First-principles data

crystal, symmetry, case, method, surface energy [J/m²]
Ba3MnSb2O6, P-3m1, "(10-10) surface, 15.0 Å film", CHGNet 0.3.0 (machine-learned potential), 0.4